1. Ge, substitutional vanadium dopant, -1 charge state with 2 unpaired e⁻: HSE06 (remark: from a small supercell, whose images affect the defect strongly) distance between V and its 4 nearest Ge neighbours 2.47 Å, k_stretch(V–Ge) for the 4 nearest Ge atoms 8.0 eV/Å²